First-principles data

Q: What does DFT (r2SCAN) give for the (010) surface of KY4Ge5 (space group Cmcm, #63)?
A: The work function φ is 1.5 eV.

Q: What does r2SCAN+rVV10 give for the (0001) surface of Ti4In2C3 (space group P63/mmc, #194)?
A: The work function φ is 4.2 eV.

Q: What does DFT (r2SCAN) give for the (105) surface of CaNi2Si2 (space group I4/mmm, #139) (spin polarization neglected)?
A: The work function φ is 3.6 eV.

Q: What does DFT (r2SCAN) give for the (110) surface of YZrNi2 (space group Amm2, #38) (spin polarization neglected)?
A: The work function φ is 3.0 eV.

Q: What does DFT (r2SCAN) give for the (113) surface of Co5Ni2Pt5 (space group P4/mmm)?
A: The work function φ is 5.0 eV.

Task: estimate the DFT (r2SCAN) result for the (112) surface of Sr2CrWO6 (space group I4/m, #87).
Answer: work function φ 4.3 eV

Q: What does DFT (r2SCAN) give for the (101) surface of CaPd2Ga2 (space group Fddd, #70)?
A: The work function φ is 3.8 eV.

Q: What does DFT (r2SCAN) give for the (001) surface of TlHf2S4 (space group P21/m, #11)?
A: The work function φ is 2.9 eV.

Task: estimate the DFT (r2SCAN) result for the (001) surface of ScTi4C5 (space group I4/m).
Answer: work function φ 4.7 eV

Q: What does DFT (r2SCAN) give for the (103) surface of tricobalt boride (Co3B) (space group I4/mcm, #140)?
A: The work function φ is 4.6 eV.

Q: What does DFT (r2SCAN) give for the (210) surface of VMnP (space group Pnma, #62)?
A: The work function φ is 4.5 eV.

Q: What does r2SCAN+rVV10 give for the (100) surface of BaSrIr (space group P21/m, #11)?
A: The work function φ is 2.5 eV.

Task: estimate the DFT (PBEsol) result for the (001) surface of HfGeTe (space group P4/nmm, #129).
Answer: work function φ 4.7 eV

Q: What does DFT (r2SCAN) give for the (10-10) surface of Pt6AlSi2 (space group P-62m, #189)?
A: The work function φ is 5.2 eV.

Task: estimate the DFT (r2SCAN) result for the (201) surface of Ti5Al7 (space group C2/m, #12).
Answer: work function φ 4.4 eV

Q: What does r2SCAN+rVV10 give for the (001) surface of Cs3Ir4P4 (space group I4/mmm, #139)?
A: The work function φ is 2.4 eV.

Q: What does DFT (r2SCAN) give for the (0001) surface of In4Hf9N6 (space group P-3m1, #164)?
A: The work function φ is 4.0 eV.

Q: What does DFT (r2SCAN) give for the (101) surface of LaTh (space group P4/mmm, #123)?
A: The work function φ is 3.5 eV.

Task: estimate the r2SCAN+rVV10 result for the (110) surface of Ga6AlAs4Te4 (space group F-43m, #216).
Answer: work function φ 4.7 eV

Q: What does DFT (r2SCAN) give for the (221) surface of CsCl-type RhIn?
A: The work function φ is 4.4 eV.

Task: estimate the DFT (r2SCAN) result for the (331) surface of Heusler Co2FeGe (space group Fm-3m).
Answer: work function φ 4.3 eV

Q: What does DFT (r2SCAN) give for the (11-21) surface of β-divanadium nitride (space group P-31m, #162)?
A: The work function φ is 4.3 eV.

Q: What does DFT (r2SCAN) give for the (021) surface of YSn2Ge (space group Cmcm)?
A: The work function φ is 4.5 eV.

Task: estimate the DFT (r2SCAN) result for the (114) surface of Sc2NiAl4Ge2 (space group I4/mmm) (no spin).
Answer: work function φ 4.5 eV

Q: What does DFT (r2SCAN) give for the (11-20) surface of MgTi6Ru7 (space group R-3, #148)?
A: The work function φ is 4.0 eV.

Task: estimate the DFT (r2SCAN) result for the (111) surface of TiPd12 (space group Im-3).
Answer: work function φ 4.8 eV

Task: estimate the DFT (PBEsol) result for the (111) surface of NbW2B (space group Cmcm, #63).
Answer: work function φ 4.7 eV

Q: What does r2SCAN+U+rVV10 give for the (001) surface of Cu17O18 (space group P-1, #2)?
A: The work function φ is 6.6 eV.

Task: estimate the DFT (r2SCAN) result for the (010) surface of La2NiCu2 (space group Cmcm, #63) (spin polarization neglected).
Answer: work function φ 2.6 eV

Task: estimate the r2SCAN+rVV10 result for the (0001) surface of TaMoTe2S2 (space group P-3m1, #164).
Answer: work function φ 6.0 eV

Q: What does DFT (r2SCAN) give for the (010) surface of HfTi2N3 (space group Cmmm)?
A: The work function φ is 2.4 eV.

Task: estimate the r2SCAN+D4 result for the (0001) surface of Zr2(OH)2C (space group R-3m).
Answer: work function φ 2.1 eV